Simulation summary

- ZrBeB in P6̄m2: PBEsol net spin moment 0.00 Bohr magnetons per atom
- In3SbTe in I41md, no spin: r²SCAN+rVV10 crystal density 5.43 g/cc, E_coh 2.80 eV/atom, total DOS at the Fermi energy 0.204 per eV per atom